DFT results

When Hf5NiSb3 (P63/mcm) (ion: Ni, by: vacancy, directions: 1) is calculated with r²SCAN (on a learned potential's structures, which DFT didn't relax again where its forces were small, with any size correction from that potential's own relaxations) (remark: here with no correction for the supercell's size), the migration barrier for Ni by vacancies along the easiest path is 0.41 eV.
When CaNi3Ga2 (P6/mmm) (ion: Ni, by: vacancy, directions: 1) is calculated with r²SCAN (on a learned potential's structures, which DFT didn't relax again where its forces were small, with any size correction from that potential's own relaxations), the migration barrier for Ni by vacancies along the easiest path is 1.61 eV.